DFT results

| Compound | Space group | Case | Functional | Remark | Binding energy to the dislocation (positive = attractive) at a Fermi level 0.09 eV above the VBM [eV] | Binding energy to the dislocation (positive = attractive) at a Fermi level 0.97 eV above the VBM [eV] |
|---|---|---|---|---|---|---|
| Si (silicon) | Fd-3m | molybdenum interstitial at the 90° Shockley partial, Burgers vector 1/6⟨112⟩, line along ⟨110⟩, glide plane (111), core structure: glide set, with the double-period reconstruction, one defect per 15.4 Å of line | HSE06 on r²SCAN geometries | the same calculation in r2SCAN missed its lab check | 0.37 | 0.37 |